Calculated properties

With GW (G0W0 from r²SCAN), we obtain for a neutral O vacancy (next to 4 Ca and 2 Sr) in SrCaO2 [P4/mmm] (32-atom cell) a calculated gap between filled and empty levels of 2.461 eV.

Calculations on Mn substituting for Cu in Cu3N [Pm-3m] (1 in 24) with r²SCAN+rVV10 (remark: doubtful: the moment doesn't fit the electron count, so bands are partly filled on this k-mesh) yield a calculated gap between filled and empty levels of 0.000 eV.